Calculated properties

cyclo[CH(SiI₃)CHCHCHCH](ads) → cyclo[CH(SiI₂)CHCHCHCH](ads) + I(ads) over Si-terminated NbSi₂ (101̄2) by rev-vdW-DF2 (remark: the surface itself rearranges; the barrier may be too low, as DFT didn't follow the whole path) => breaking Si-I bond distance at the TS 3.04 Å, magnitude of the TS imaginary frequency with the slab atoms held fixed 18 cm-1, net Bader charge on the adsorbate in the activated complex -1.46 e, zero-point energy correction to the forward activation energy -0.02 eV
dissociation of adsorbed SiHI₃ into adsorbed SiHI₂ and an adsorbed I atom on Si-terminated IrSi(011) (axes b < a < c) by rev-vdW-DF2 (remark: it probably has a faster way to split; a reactant or product has no intact minimum) => breaking Si-I bond distance at the TS 3.66 Å, magnitude of the TS imaginary frequency with the slab atoms held fixed 23 cm-1, net Bader charge on the adsorbate in the activated complex -0.36 e
the reaction SiCl2I* → SiCl2* + I* on Si-terminated PtSi(011) (axes b < a < c) by rev-vdW-DF2 => breaking Si-I bond distance at the TS 2.87 Å, magnitude of the TS imaginary frequency with the slab atoms held fixed 41 cm-1, net Bader charge on the adsorbate in the activated complex -0.04 e, zero-point energy correction to the forward activation energy -0.02 eV
SiICH₃* dissociation to SiCH₃* + I* over Si-terminated TiSi(210) (lattice constants b < c < a) by rev-vdW-DF2 => breaking Si-I bond distance at the TS 3.21 Å, magnitude of the TS imaginary frequency with the slab atoms held fixed 27 cm-1, net Bader charge on the adsorbate in the activated complex -0.51 e, zero-point energy correction to the forward activation energy -0.01 eV
I atom transfer from adsorbed SiHI to the Si-terminated (112) surface of tetragonal MoSi₂, leaving SiH* by rev-vdW-DF2 (remark: the surface itself rearranges) => breaking Si-I bond distance at the TS 2.96 Å, magnitude of the TS imaginary frequency with the slab atoms held fixed 92 cm-1, net Bader charge on the adsorbate in the activated complex -0.22 e, zero-point energy correction to the forward activation energy -0.03 eV
cyclo[C(CH₂CH₃)(SiI)CHCHCHCH](ads) → cyclo[C(CH₂CH₃)(Si)CHCHCHCH](ads) + I(ads) over Si-terminated CoSi₂ (111) by rev-vdW-DF2 (remark: the saddle has no imaginary mode on a rigid slab; an earlier saddle may be higher) => breaking Si-I bond distance at the TS 3.22 Å, net Bader charge on the adsorbate in the activated complex 0.03 e, zero-point energy correction to the forward activation energy 0.00 eV
transfer of one I atom from adsorbed SiI₃N(C(CH₃)(NCH(CH₃)₂))(CH(CH₃)₂) to the Ni-terminated δ-Ni₂Si(100) surface (cell axes b < a < c) to leave adsorbed SiI₂N(C(CH₃)(NCH(CH₃)₂))(CH(CH₃)₂) by rev-vdW-DF2 (remark: further bonds break past the saddle) => breaking Si-I bond distance at the TS 2.77 Å, magnitude of the TS imaginary frequency with the slab atoms held fixed 45 cm-1, net Bader charge on the adsorbate in the activated complex -0.15 e, zero-point energy correction to the forward activation energy -0.02 eV
SiClI₃* dissociation to SiClI₂* + I* on Si-terminated RhSi(011), a MnP-type structure indexed with b < a < c by rev-vdW-DF2 (remark: a reactant or product has no intact minimum; further bonds break past the saddle) => breaking Si-I bond distance at the TS 2.68 Å, magnitude of the TS imaginary frequency with the slab atoms held fixed 13 cm-1, net Bader charge on the adsorbate in the activated complex -0.11 e, zero-point energy correction to the forward activation energy -0.01 eV
SiF₂I₂(ads) → SiF₂I(ads) + I(ads) on CoSi(100) with mixed Co/Si termination by rev-vdW-DF2 => breaking Si-I bond distance at the TS 2.55 Å, magnitude of the TS imaginary frequency with the slab atoms held fixed 58 cm-1, net Bader charge on the adsorbate in the activated complex 0.00 e, zero-point energy correction to the forward activation energy -0.01 eV
SiI₃(a) → SiI₂(a) + I(a) on the Si-terminated (110) face of Mo₃Si by rev-vdW-DF2 => breaking Si-I bond distance at the TS 3.35 Å, magnitude of the TS imaginary frequency with the slab atoms held fixed 68 cm-1, net Bader charge on the adsorbate in the activated complex -0.45 e, zero-point energy correction to the forward activation energy -0.01 eV
dissociation of adsorbed SiFI₂ into adsorbed SiFI and I on Si/Ti-terminated C54 TiSi₂(131) (a < b < c setting) by rev-vdW-DF2 (remark: the barrier may be far too high, as the path may not begin at the reactant's lowest pose) => breaking Si-I bond distance at the TS 3.15 Å, magnitude of the TS imaginary frequency with the slab atoms held fixed 56 cm-1, net Bader charge on the adsorbate in the activated complex -0.83 e, zero-point energy correction to the forward activation energy -0.01 eV
I atom transfer from adsorbed SiBrI₃ to the Si-terminated (112) surface of tetragonal WSi₂, leaving SiBrI₂* by rev-vdW-DF2 => breaking Si-I bond distance at the TS 3.96 Å, magnitude of the TS imaginary frequency with the slab atoms held fixed 13 cm-1, net Bader charge on the adsorbate in the activated complex -0.73 e, zero-point energy correction to the forward activation energy 0.00 eV
reaction SiCl2I2* → SiCl2I* + I* on Si-terminated ZrSi2(021) (axes c < a < b) by rev-vdW-DF2 (remark: the saddle is mainly another motion than the bond's breaking) => breaking Si-I bond distance at the TS 2.65 Å, magnitude of the TS imaginary frequency with the slab atoms held fixed 7 cm-1, net Bader charge on the adsorbate in the activated complex -0.22 e, zero-point energy correction to the forward activation energy 0.01 eV
I-transfer step from adsorbed SiI₃ to the Mo(110) surface, SiI₃* → SiI₂* + I* by rev-vdW-DF2 (remark: a reactant or product has no intact minimum; further bonds break past the saddle) => breaking Si-I bond distance at the TS 3.01 Å, magnitude of the TS imaginary frequency with the slab atoms held fixed 12 cm-1, net Bader charge on the adsorbate in the activated complex -0.73 e, zero-point energy correction to the forward activation energy 0.00 eV
elementary step SiIOC(CH₃)(CHC(CH₃)(O))* → SiOC(CH₃)(CHC(CH₃)(O))* + I* over the Si-terminated NiSi₂(111) slab by rev-vdW-DF2 (remark: close to its periodic image, so may depend on the cell's size) => breaking Si-I bond distance at the TS 3.07 Å, magnitude of the TS imaginary frequency with the slab atoms held fixed 42 cm-1, net Bader charge on the adsorbate in the activated complex -1.38 e, zero-point energy correction to the forward activation energy -0.01 eV
SiI₄(a) → SiI₃(a) + I(a) on the Si-terminated (101̄2) face of TaSi₂ by rev-vdW-DF2 (remark: it probably has a faster way to split) => breaking Si-I bond distance at the TS 2.62 Å, magnitude of the TS imaginary frequency with the slab atoms held fixed 28 cm-1, net Bader charge on the adsorbate in the activated complex -0.25 e, zero-point energy correction to the forward activation energy -0.01 eV